DFT results

With PBE, we obtain for AgLiClBr (space group P3m1, no. 156) (biaxially strained by +2% in the (10-10) plane) (remark: without LO-TO splitting) a top zone-centre optical mode of 265 1/cm.
Calculations on W2RuAl5 (space group P4/mmm) (+1.12% shear strain between [100] and [001]) with MACE-MPA-0 (machine-learned potential) yield a σ_shear of 0.887 GPa.
Calculations on B1 GeC with LDA yield an elastic constant C44 of 143.8 GPa, a Poisson's ratio from the Hill-averaged bulk and shear moduli of 0.244, a longitudinal wave speed cL in a polycrystal of 7.212 km/s, a speed of sound (shear waves, polycrystal) of 4.195 km/s and a Debye characteristic temperature from elastic data of 642.9 K.
With PBEsol, we obtain for Y2Zr2O7 (space group Fd-3m) a calculated band gap Eg of 2.76 eV.